First-principles data

tetragonal Al₃Hf in I4/mmm, #139, free-standing [001] NW (diameter 0.44 nm), D022, Al₆Hf₂ per repeat unit (8 atoms), T = 300 K, conduction along the nanowire axis by RPBE on rescaled r2SCAN geometries (remark: not checked against measurements; partly reconstructed from the ideal cut) -> ballistic conductance at -0.2 eV relative to the Fermi level 2.07 G₀, ballistic conductance at -0.1 eV relative to the Fermi level 1.41 G₀, ballistic conductance at +0.1 eV relative to the Fermi level 1.01 G₀, ballistic conductance at +0.2 eV relative to the Fermi level 1.21 G₀